Computed values

| Formula | Symmetry | Theory | Remark | Result |
|---|---|---|---|---|
| RbBaMg3As3 | P4/nmm | HSE06 hybrid DFT | - | calculated band gap 1.40 eV |
| LaWN3 | R3c | r2SCAN meta-GGA | - | bulk modulus 182 GPa |
| NaAlSn2 | I-42d | DFT (PBE) | - | volume 28.3 Å³ per atom |
| GaNa₃GeO₅ | Pna2₁ | r2SCAN meta-GGA | - | density 3.58 g/cm³; energy above competing phases 5 meV/atom; cohesive energy 4.40 eV/atom |
| quadruple perovskite calcium copper ruthenate | - | DFT (PBE) | - | net moment 0.21 μB per atom |
| LuPd2Al | Fm-3m | r2SCAN meta-GGA | - | energy of formation -0.92 eV per atom |
| cubic YKRb₂F₆ | - | r2SCAN meta-GGA | - | net moment 0.00 μB per atom |
| Li3DyS3 | Pm | r2SCAN meta-GGA | 4f levels left out | calculated band gap 2.45 eV |
| Cr₂MnNiO₆ | R3 | DFT (PBE) | - | energy of formation -1.64 eV per atom |
| Co₃CaO₄ | Pmn2₁ | r²SCAN+U | the magnetic order is undecided | largest atomic moment 2.47 μB; magnetisation 0.33 T; lead of parallel spins over the best other order -37 meV per magnetic atom |
| RbHoO2 | R-3m | DFT (PBE) | - | energy of formation -2.69 eV per atom |
| Ta₂ZnS₄ | Pnnm | r2SCAN meta-GGA | - | net moment 0.00 μB per atom |